Simulation summary

K2MnSi4O10 (P-1) by r2SCAN+U -> electron effective mass 0.52 m_e
CaCo(AsO4)F (C2/c, monoclinic) by r2SCAN+U -> maximum integrated spin magnetization within an atomic sphere 2.59 Bohr magnetons, total energy of the lowest non-AM ordering minus that of the lowest AM ordering -1.9 meV per magnetic atom
BaCuN (P42/mmc, tetragonal) by DFT (r2SCAN) -> barium 5d density of states at the Fermi energy per eV per barium atom 0.079, copper 3d density of states at the Fermi energy per eV per copper atom 0.095, nitrogen 2p density of states at the Fermi energy per eV per nitrogen atom 0.25
Pd2Ag (C2/m, monoclinic) by DFT (r2SCAN) -> Fermi-level density of states 0.95 per eV per atom
Y2IrIn (P4/mmm, tetragonal) by DFT (r2SCAN) -> unscreened plasma energy of the conduction electrons 4.69 eV, minimum Drude plasma frequency over polarization directions 4.07 eV, lowest plasmon energy ħω_pl 12.52 eV, quasi-static Q_LSPR (−ε1/ε2) at 633 nm 0.13, solar energy absorption of an opaque layer 43 %, luminous transmittance of a 10 nm thick film 32 %
VRh2Al3 (P4/mmm) by DFT (r2SCAN) -> fractional change in magnetic moment per fractional change in volume 1.46, B 171 GPa
Rb2NiSnBr6 (Fm-3m, cubic) by r2SCAN+U+rVV10 shifted to the HSE06 gap -> n∞ 2.19, ion-clamped dielectric constant 4.81, n at 589 nm 2.76, energy at which direct absorption first reaches 1 per micrometre 2.13 eV, calculated absorption threshold measured from the band-gap energy 0.13 eV, energy at which direct absorption first reaches 10 per micrometre 2.31 eV
SrNiRuGa2 (I-4m2, tetragonal) by DFT (r2SCAN) -> average Sr Bader charge 1.40 e, average Ni Bader charge -0.38 e, average Ru Bader charge -0.74 e, average Ga Bader charge -0.14 e
Ti3FeNi2 (P4/mmm, tetragonal) by DFT (r2SCAN) -> bulk modulus K 153 GPa
Ba8RhAu4 (R-3m) by DFT (r2SCAN) -> second-order elastic constant C11 27.0 GPa, second-order elastic constant C12 12.2 GPa, second-order elastic constant C13 13.0 GPa, second-order elastic constant C33 26.6 GPa, second-order elastic constant C44 9.6 GPa, second-order elastic constant C14 -1.2 GPa
AgCu2PS4 (Pmn21) by r2SCAN shifted to the HSE06 gap -> n∞ 2.66, ion-clamped dielectric constant 7.09, n at 589 nm 2.87, birefringence Δn at long wavelengths 0.051, Δn at 589 nm 0.064, energy at which direct absorption first reaches 1 per micrometre 2.68 eV
BiMnGeO5 (C2/c, monoclinic) by r2SCAN+U -> electron effective mass 2.30 m_e
ThCuPO (P4/nmm) by DFT (r2SCAN) (remark: metallic, and in good metals electrons carry most of the heat) -> Pugh ratio (K/G) 1.81, longitudinal wave velocity 5.29 km/s, transverse sound velocity 2.98 km/s, average acoustic velocity 3.32 km/s, Debye characteristic temperature 394 K, minimal lattice thermal conductivity (k_min) 1.0 W m⁻¹ K⁻¹
La4RuZn2 (C2/m, monoclinic) by DFT (r2SCAN) -> n(Zn 3d) per atom summed over filled states 9.9, mean energy of the filled zinc 3d states measured from the Fermi level -7.18 eV
MgFeGeO4 (Imma) by r2SCAN+U -> paramagnetic Curie temperature θp -67 K
Y3CrGa3Ge2 (P-62m) by r2SCAN + SOC -> magnetocrystalline anisotropy constant 0.071 MJ/m³, E_MCA 0.079 meV per magnetic atom
AgCoS2 (R-3m, rhombohedral) by DFT (r2SCAN) -> G 33.8 GPa, Young's modulus 91.1 GPa, Poisson's ratio 0.35, calculated density 5.59 g/cm³, B 97.4 GPa, AU 5.6
Sr2Rh3Ir (R-3m) by DFT (r2SCAN) -> Fermi-level density of states 0.78 per eV per atom
Sr6Ir(CN2)2N3 (P21212, orthorhombic) by DFT (r2SCAN) -> energy separation to the next valence band of the same spin 0.00 eV
Sr2MgRh2 (Immm, orthorhombic) by DFT (r2SCAN) -> n(Rh 4d) per atom summed over filled states 9.0, mean energy of the filled rhodium 4d states measured from the Fermi level -1.56 eV
Rb2MgZn2S4 (C2/m, monoclinic) by r2SCAN shifted to the HSE06 gap -> energy at which direct absorption first reaches 1 per micrometre 3.82 eV, calculated absorption threshold measured from the band-gap energy 0.07 eV, energy at which direct absorption first reaches 10 per micrometre 4.79 eV, 589 nm absorption coefficient due to k-conserving transitions 0.00 per μm, maximum theoretical PV efficiency for a 0.5-micrometer-thick absorber (direct absorption only) 0.2 %
Co3InSnS2 (R-3m, rhombohedral) by DFT (r2SCAN) -> average Co Bader charge 0.06 e, average In Bader charge 0.77 e, average Sn Bader charge 0.64 e, average S Bader charge -0.79 e
KScH2As2O8 (C2/c) by DFT (r2SCAN) -> shortest H–O distance 0.99 Å, shortest As–O distance 1.67 Å, shortest Sc–O distance 2.06 Å, shortest K–O distance 2.70 Å
Ca2MnNi4As3 (P-4m2, tetragonal) by DFT (r2SCAN) -> n(Mn 3d) per atom summed over filled states 5.6, mean energy of the filled manganese 3d states measured from the Fermi level -3.19 eV, n(Ni 3d) per atom summed over filled states 8.9, mean energy of the filled nickel 3d states measured from the Fermi level -2.06 eV, n(As 4s) per atom summed over filled states 1.7, mean energy of the filled arsenic 4s states measured from the Fermi level -11.98 eV